Calculated properties

When a tin-for-indium substitution in AlInPAs in R3m (1 out of 7) is calculated with DFT-PBEsol, the substitution energy is 1.1 eV.
We ran DFT-PBEsol on a copper-for-zinc substitution (next to 3 S and 1 Te) in Zn2STe in R3m (1 out of 14) and found that its substitution energy is 0.9 eV.